DFT results

| compound | symmetry | functional | computed smallest vertical gap relative to the band gap Eg, both from DD-RSH-CAM [eV] |
|---|---|---|---|
| LiCaCuSiS4 | No. 14 | DD-RSH-CAM with spin-orbit coupling | 0.09 |
| Cd2TeI2 | R-3m | DD-RSH-CAM with spin-orbit coupling | 0.68 |
| Zr(SeO3)2 | No. 148 | DD-RSH-CAM with spin-orbit coupling | 0.66 |
| Cs2ZnTiO4 | No. 82 | DD-RSH-CAM with spin-orbit coupling | 0.00 |
| B2S3 | No. 44 | DD-RSH-CAM | 0.00 |
| chalcopyrite CdGeP2 | No. 122 | DD-RSH-CAM with spin-orbit coupling | 0.00 |
| α-PbO2-type SnO2 | - | DD-RSH-CAM with spin-orbit coupling | 0.00 |
| TiGeCl6 | No. 146 | DD-RSH-CAM with spin-orbit coupling | 0.10 |